Computed values

Task: estimate the r2SCAN+rVV10 result for the reaction O-[C8H11O2Si]* + MoO2Cl2 → O-MoOCl2(O[C8H11O2Si])* at a full inhibitor layer of trimethoxy(phenyl)silane (bound by SiPh(OMe)3 + H* → SiC8H11O2* + CH4O; 1.8 per nm²) on amorphous Al2O3 with 7.2×10¹⁴ OH/cm² (slab cell with a surface area of 1.11 nm²) (remark: an unconfirmed saddle; one patch of a glass that a learned potential made; the slab has a lower form).
Answer: Bader charge of the reacting Si atom at the transition state 3.22 e and Bader charge of the reacting Mo atom at the transition state 2.55 e

Q: What does r2SCAN+rVV10 give for the reaction F* + MoOCl4 → MoOFCl4* (bound by one of its O in the place of that F) on amorphous SiO2 with 4.1 F per nm² (1.45 nm² cell) (remark: one patch of a glass that a learned potential made; the slab has a lower form)?
A: The Bader charge of the reacting Si atom at the transition state is 3.37 e, the Bader charge of the reacting F atom at the transition state is -0.83 e, the Bader charge of the reacting Mo atom at the transition state is 2.43 e and the Bader charge of the reacting O atom at the transition state is -0.92 e.

Q: What does r2SCAN+rVV10 give for the reaction MoF6 → MoF5* + F* (opening one of the surface's Si-N bonds) on β-Si3N4(0001) surface terminated with 6.0 Si-H and 6.0 NH groups per nm² (slab cell with a surface area of 1.50 nm²)?
A: The Bader charge of the reacting Si atom at the transition state is 3.13 e, the Bader charge of the reacting N atom at the transition state is -1.99 e, the Bader charge of the reacting Mo atom at the transition state is 3.03 e and the Bader charge of the reacting F atom at the transition state is -0.81 e.

Q: What does r2SCAN+rVV10 give for the reaction [C6H6N]* + MoCl5 → Cl* + [C6H6N]MoCl4 at a full inhibitor layer of aniline (bound by aniline → C6H6N* + H*; 3.6 per nm²) on clean CoSi2(111) terminated by a Si-Co-Si trilayer (slab cell with a surface area of 1.10 nm²) (remark: an unconfirmed saddle)?
A: The Bader charge of the reacting Si atom at the transition state is 0.86 e, the Bader charge of the reacting N atom at the transition state is -1.47 e, the Bader charge of the reacting Mo atom at the transition state is 1.78 e and the Bader charge of the reacting Cl atom at the transition state is -0.72 e.

Q: What does r2SCAN+rVV10 give for the reaction C5H15N2Si* → CH3* + C4H12N2Si* at a full inhibitor layer of tris(dimethylamino)(methyl)silane (bound by SiMe(NMe2)3 → SiC5H15N2* + C2H6N*; 1.3 per nm²) on W (110), bare (slab cell with a surface area of 1.48 nm²)?
A: The Bader charge of the reacting Si atom at the transition state is 1.43 e and the Bader charge of the reacting C atom at the transition state is -0.43 e.

Task: estimate the r2SCAN+rVV10 result for the reaction Si2Cl6 → Si2Cl5* + Cl* at a full inhibitor layer of aniline (bound by aniline → C6H6N* + ½ H2; 5.4 per nm²), less one molecule per cell, on Cu (111), bare (slab cell with a surface area of 1.48 nm²) (remark: an unconfirmed saddle; the inhibitors move aside, over an unknown barrier).
Answer: Bader charge of the reacting Si atom at the transition state 2.08 e and Bader charge of the reacting Cl atom at the transition state -0.65 e

Task: estimate the r2SCAN+rVV10 result for the reaction C5H15N2Si* → CH3* + C4H12N2Si* at a full inhibitor layer of tris(dimethylamino)(methyl)silane (bound by SiMe(NMe2)3 → SiC5H15N2* + C2H6N*; 1.3 per nm²) on Mo (110), bare (slab cell with a surface area of 1.54 nm²).
Answer: Bader charge of the reacting Si atom at the transition state 1.50 e and Bader charge of the reacting C atom at the transition state -0.57 e